First-principles data

At the DFT (r2SCAN) level, Pb2ZnReO6 (space group I4/m) shows a magnetization M of 0.10 μB per atom.
At the DFT-PBEsol level, Mn2Pt10AsP (space group I4/mmm) (spins alternating (101) planes) shows a magnetization M of 0.00 μB per atom.
At the DFT-PBEsol level, MnCoGe (space group P6_3/mmc) shows a magnetization M of 0.94 μB per atom. Experimentally, MnCoGe (P63/mmc) has a saturation moment per atom of 0.92 μB (Ni2In type, approximate).
At the OFR2 level, MnFe11Ir4 (space group Pm-3m) (+1.6% biaxial strain in the (001) plane, other dimensions held) shows a magnetization M of 2.25 μB per atom.